1. bare (0001)-oriented ruthenium surface, surface Ru atom (bonded to 9 Ru, and to C and Co of the adsorbate; 0.1 Å above the adsorbate-free surface's top heavy atom; one of 2 alike) beside intact adsorbed CoCp(CO)2, adsorption density 0.99 nm⁻²: r2SCAN ΔSCF on r2SCAN+rVV10 geometries (remark: its lab check passed, but had no case like this; at best metastable, as a reacted form is lower) binding energy E_b of the ruthenium 3d5/2 level with respect to the Fermi energy after calibration to one experimental line 279.71 eV, Ru 3d5/2 binding energy shift relative to the substrate peak -0.28 eV, Ru 3d5/2 CLS in the initial-state approximation, relative to the substrate peak -0.26 eV, screening component of the substrate-referenced ruthenium 3d5/2 binding-energy shift -0.02 eV